## CaYIr4 [F-43m, No. 216], (1 1 1) surface
DFT-r2SCAN results
E_surf: 1.9 J/m^2

## BiSc6Te3 [P2_1/m, No. 11]
DFT-r2SCAN results
modulus of elasticity in shear: 26 GPa
modulus of elasticity: 69 GPa

## YNiIn2 [Cmcm, No. 63], (0 1 0) surface, spin polarisation off
DFT-r2SCAN results
electron work function: 3.2 eV

## K3Hg8In3 [Immm], (121) surface
r2SCAN+rVV10 results
E_surf: 0.5 J/m^2

## BaSrTi2O6 [I4mm, No. 107]
an optimally tuned hybrid (PBE-based, with a spin-orbit correction) results
excess of the minimum direct energy gap over E_g as predicted by the optimally tuned hybrid: 0.00 eV

## MoCoB [Pnma, No. 62], (2 1 0) surface
DFT-r2SCAN results
remark: on (210), with the saddle 0.19 eV below the gas
dissociative adsorption barrier of gas-phase H2O (r2SCAN): 0.00 eV

## Si2Se [Cmcm, No. 63], bromine at an interstitial site
the study of a defect (r2SCAN+rVV10, against HSE06's band edges) results
ΔE_f of the defect at midgap under optimal growth conditions for its formation: 2.67 eV
interstitial E_f at E_F = E_g/2 (elemental chemical potential): 1.56 eV

## BaNiSn3 [I4mm, No. 107]
DFT-r2SCAN results
adsorption energy E_ads of H at the r2SCAN level: -0.27 eV
ΔE_CO* (r2SCAN): -1.71 eV
E_ads(H) − E_ads(CO) (r²SCAN): 1.44 eV

## Cr3TiTe8 [R-3m, No. 166]
r2SCAN+rVV10 results
ΔH_f: -0.5 eV atom⁻¹

## SrMg8Hg3Zn4S16 [I-4m2, No. 119]
r2SCANh results
mean atomic volume: 23 Å^3/atom

## 3R-NbSe2, neutral selenium monovacancy
r2SCAN+rVV10 with the RPA's correction results
V_Se formation energy (RPA-corrected): 2.41 eV

## Fe5Co2 [R-3m, No. 166], (0001) surface
DFT-r2SCAN results
E_surf: 2.8 J/m^2

## Sc2O2(SeO3) [P2_1/c, No. 14]
DFT-HSE06 results
calculated E_g^dir: 5.88 eV
calculated E_gap with SO coupling: 5.82 eV

## Dy12Ge5S28 [P1], (010) surface
r2SCAN+rVV10 results
E_surf: 0.8 J/m^2

## SmHfF7 [P21]
DFT-r2SCAN results
position of the hole polaron level relative to the valence band edge: 4.42 eV
self-trapping energy E_ST of a hole: 2.04 eV
hole hopping activation energy E_a: 0.015 eV

## Ta4C5 [I4/m]
DFT-r2SCAN results
crystal density: 12.02 g/cm3
cohesive energy: 7.99 eV atom⁻¹
electronic DOS g(E_F): 0.266 per eV per atom